First-principles data

* amorphous SiO₂ with 4.1×10¹⁴ OH/cm², MoF6 adsorbed on a full inhibitor layer of acetylacetone (enol) (bound by Hacac → C5H7O2* + H*; 0.7 per nm²), 1.45 nm² of surface per supercell: transition-state theory on r2SCAN+rVV10 (remark: not checked against measurements; one patch of a glass that a learned potential made; the slab has a lower form; with estimated vibrations) Arrhenius activation energy of molecular desorption (400 °C) 0.59 eV, log10 of the prefactor of molecular desorption in s⁻¹ (400 °C) 15.3, log10 of the rate constant of molecular desorption in s⁻¹ (250 °C) 9.6, log10 of the rate constant of molecular desorption in s⁻¹ (400 °C) 10.9, log10 of the rate constant of molecular desorption in s⁻¹ (550 °C) 11.7
* AlF* on Ru(0001), slab area 1.02 × 10⁻¹⁴ cm² per cell: RPBE//rev-vdW-DF2 (remark: not checked against measurements; lies above a mixture of thinner and denser layers in rev-vdW-DF2) mean adsorption energy per adsorbate (negative if bound) (3.9 per nm²) -2.74 eV, mean adsorption energy per adsorbate (negative if bound) (5.9 per nm²) -2.74 eV, mean adsorption energy per adsorbate (negative if bound) (9.8 per nm²) -2.71 eV
* PF adsorbed on the Mo (110) facet: rev-vdW-DF2 (remark: this method missed its lab check; some starts fell apart, so it may be short-lived) formation energy (against HF(g), PH3(g) and H2(g)) -2.67 eV
* N vacancy with added H near the interface of pseudomorphic Al0.25Ga0.75N on GaN(0001), 1.6 Å inside GaN from interface 1, Al₀.₂₅Ga₀.₇₅N/GaN on the (0001) Ga face: hybrid DFT (HSE06) (remark: one site in one model; not checked against measurements) binding energy (positive if bound) relative to a free H atom (charge 0 before and after) 2.24 eV, binding energy (positive if bound) relative to a free H atom (Fermi level at the CBM of GaN) 2.18 eV